Simulation summary

Formula & Space group & System & Method & Remark & Result \\
\hline
tetragonal Nd$_2$BiSb$_3$O$_8$I$_2$ & I4mm & - & GGA-PBEsol & - & maximum local spin moment 2.801 Bohr magnetons; enthalpy of mixing ΔH$_{mix}$ from the P4/mmm end members NdBi$_2$O$_4$I and NdSb$_2$O$_4$I -7.984 meV/atom \\
monoclinic ordered AlAs$_{0.5}$Sb$_{0.5}$ & C2/m & Si$_{Sb}$ center, 1 in 18 & PET-OMat-S (machine-learned potential) & - & substitution energy E$_{sub}$ 0.59 eV \\
rhombohedral Sc$_2$SnN(11$\bar{2}$0) & R$\bar{3}$m & 4.9 Å film & GGA-PBEsol & - & density of states within about 0.2 eV of the Fermi energy 1.001 states/eV per atom \\
orthorhombic ordered AlP$_{0.25}$As$_{0.25}$Sb$_{0.5}$ & Pmm2 & Se$_{As}$ center, 1 in 4 & r2SCAN meta-GGA & - & a-axis length 4.173 Å; b 8.367 Å; unit-cell edge length c 5.822 Å; mean dopant-site bond length (CN = 4) 2.601 Å; relative variation of the volume per atom 0.189 % \\
orthorhombic Hf$_2$MoZn$_2$ & Cmmm & - & PET-MAD-S 1.6 (machine-learned potential) & - & lowest optical-branch frequency at the BZ center (negative for an imaginary mode) 51.25 cm⁻¹ \\
2H-niobium disulfide & P6$_3$/mmc & Gd$_{Nb}$ center, 1 in 8 & HSE06+D3(BJ) & doubtful: it includes the strain energy of another functional's geometry & substitution energy E$_{sub}$ -0.33 eV \\
orthorhombic La$_2$NiO$_4$ & Cmce & Ba$_{La}$ center, 12.5% Ba & r2SCAN meta-GGA & - & total magnetic moment per cell 7 Bohr magnetons; maximum local spin moment 1.503 Bohr magnetons \\
Ba4PtP & - & (001) film, about 10 Å thick (on the ordered crystal's own axes) & GGA-PBEsol & - & a-axis length 9.139 Å; b 18.44 Å; mean nearest-neighbor separation 3.046 Å; separation of the outermost nuclei along the surface normal 6.747 Å \\
rhombohedral Ag$_4$Al$_3$(11$\bar{2}$0) & R3m & 7.3 Å film & EAM (force field) & - & E$_{surf}$ 1.10 J/m² \\
clinoenstatite-type magnesium metagermanate & - & Sn$_{Ge}$ center, 1 in 8 & HSE06 hybrid DFT & - & a-axis length 9.680 Å; b 8.990 Å; unit-cell edge length c 5.203 Å; mean dopant-site bond length (CN = 4) 1.940 Å; relative variation of the volume per atom 1.751 % \\
rhombohedral Al$_6$BAs$_7$ & R3m & Pb$_{Al}$ center (site 2 of 6), 1 in 24 & r2SCAN+rVV10 & doubtful: the moment doesn't fit the electron count, so bands are partly filled on this k-mesh & total magnetic moment per cell 0.556 Bohr magnetons; maximum local spin moment 0.076 Bohr magnetons \\
monoclinic Sc$_3$Cu$_3$Se$_4$S$_2$ & Cm & - & HSE06 hybrid DFT & - & mass density 4.821 g cm⁻³; mean nearest-neighbor separation 2.404 Å; a-axis length 6.682 Å; b 11.58 Å; unit-cell edge length c 6.281 Å; angle β between the conventional lattice vectors a and c 90.11 degrees \\
cubic AuSnSb(001) & P2$_1$3 & 13.3 Å film & DFT-LDA & doubtful: it includes the strain energy of another functional's geometry & E$_{surf}$ 0.53 J/m² \\
monoclinic Sr$_2$LaTaO$_6$ & P2$_1$/c & Ba$_{La}$ center, 1 in 4 & r2SCAN+D3(BJ) & - & total magnetic moment per cell 1 Bohr magnetons; maximum local spin moment 0.160 Bohr magnetons \\
triclinic ordered OsSbTe$_{0.5}$S$_{0.5}$ & P$\bar{1}$ & - & MS-PBEl & doubtful: it includes the strain energy of another functional's geometry & heat of formation -0.08 eV/atom \\
monoclinic Fe$_5$Pt$_4$Pd & C2/m & neutral Pt$_{Fe}$ center (site 2 of 3), 30-atom cell, from the pure elements & r2SCAN meta-GGA & doubtful: it includes the strain energy of another functional's geometry & defect formation enthalpy ΔH$_f$ 0.35 eV \\
orthorhombic Mn$_3$Fe$_2$Co & Cmm2 & - & r2SCAN meta-GGA & doubtful: it relaxed to a cell whose proportions differ from the given one's by over 8% & atomic volume 13.2 Å3/atom \\
HfTiCu & P4/nmm & (110) surface, 4.3 Å film & HISS & doubtful: it includes the strain energy of another functional's geometry & E$_{surf}$ 2.13 J/m² \\
hexagonal IrRh$_3$Cu$_3$(0001) & P6$_3$/m & 8.6 Å film & vdW-DF3-opt2 & - & work function 5.40 eV \\
orthorhombic HfZr$_3$P$_3$O & Immm & - & MACE-MPA-0 (machine-learned potential) & - & G$_H$ 60.73 GPa; aggregate Young's modulus Y (VRH) 154.5 GPa; highest Γ-point phonon frequency of the simulation cell 389.4 cm⁻¹; ν$_H$ 0.272; polycrystalline longitudinal elastic wave velocity v$_l$ 5.289 km s⁻¹; speed of sound (shear waves, polycrystal) 2.960 km s⁻¹ \\
orthorhombic Cs$_2$CuAs & Cmcm & - & GGA-PBEsol & - & heat of formation -0.31 eV/atom \\
cubic BaPt$_4$In & F$\bar{4}$3m & Eu$_{Ba}$ center, 1 in 4 & HSE06 hybrid DFT & - & density of states within about 0.4 eV of the Fermi energy 0.319 states/eV per atom; spin polarization around the Fermi energy 12.67 %; total magnetic moment per cell 6.935 Bohr magnetons; maximum local spin moment 6.888 Bohr magnetons \\
monoclinic Pd$_6$Ag$_5$Sn & P2/m & neutral Ag$_{Pd}$ center (next to 6 Ag, 4 Pd and 2 Sn), 24-atom cell & GAM & - & density of states within about 0.4 eV of the Fermi energy 0.271 states/eV per atom \\
triclinic Al$_2$B$_4$N$_5$P & P1 & S$_{N}$ center (site 2 of 3), 1 in 15 & r2SCAN meta-GGA & - & total magnetic moment per cell 1 Bohr magnetons; maximum local spin moment 0.232 Bohr magnetons \\